First-principles data

compound, system, theory, Al–Br distance (bond formed in the reaction) [Å], Mayer bond order for the aluminum–bromine bond established in the course of the reaction
intermediate of the gas-phase ligand exchange BBr3 + Al(N(CH3)2)3 → BBr2N(CH3)2 + Al(N(CH3)2)2Br, "singlet, with both the old and the new bonds", ωB97X-D3(BJ), 2.42, 0.68